Simulation summary

Nb₆AlPb (P4/nmm, tetragonal) | DFT-r2SCAN | crystallographic density D_x 8.56 g/cm³ | cohesive energy per atom 5.66 eV/atom | Fermi-level density of states 0.856 per eV per atom
CsRb₅Mg₅Br₂Cl₁₄ (I4mm, tetragonal) | r²SCAN+rVV10 | E_f -2.24 eV/atom
fluorite CeO₂, (111) slab | the study of adsorption in HSE06+D4 (starting from r²SCAN's structures) | H₂O adsorption energy (HSE06+D4) -0.66 eV
Ba₂CaCrO₆ (Cmc2₁, orthorhombic) | r²SCAN+U | crystallographic density D_x 3.94 g/cm³ | formation energy ΔE_cp relative to the most competing phases 108 meV atom⁻¹
Zr₂VAl₃ (R3̄m, rhombohedral) | r²SCAN, harmonic | lowest Γ-point optical phonon frequency (r2SCAN, negative if imaginary) 161 cm-1 | highest Γ-point phonon frequency without LO-TO splitting (r2SCAN) 464 cm-1 | ω_min at cell-doubling q-points (r2SCAN, negative if imaginary) 120 cm-1 | largest imaginary phonon frequency (r2SCAN, given as negative, 0 if none) 0 cm-1 | maximum phonon frequency (r2SCAN) 464 cm-1 | first moment of the normalized r2SCAN phonon density of states 227 cm-1
Heusler Co₂VSn | DFT-r2SCAN | crystallographic density D_x 8.95 g/cm³ | formation energy ΔE_cp relative to the most competing phases -2 meV atom⁻¹ | cohesive energy per atom 4.43 eV/atom | Fermi-level density of states 0.91 per eV per atom
RuP (P1̄, triclinic) | DFT-r2SCAN | crystallographic density D_x 8.14 g/cm³ | formation energy ΔE_cp relative to the most competing phases -26 meV atom⁻¹ | cohesive energy per atom 5.47 eV/atom | Fermi-level density of states 0.28 per eV per atom; vs observed: RuP (Pnma): density = 8.194 g/cm³ (x-ray)
MnAlB₄ (Pbam, orthorhombic) | DFT-r2SCAN | bulk modulus B 190 GPa
RhPt₅ (P3̄m1, trigonal), (101̄4) slab | DFT-r2SCAN | E_surf 1.78 J m-2
ZrGe₈Si₃Se₂₄ (P1, triclinic), (201) slab | r²SCAN+rVV10 | E_surf 0.53 J m-2
La5Cu3GaSi4BrF (R3m) | r²SCAN+rVV10 | volume per atom 22.3 Å³ per atom
W6O17 (P2/m) | DFT-r2SCAN | net magnetization 0.00 μB per atom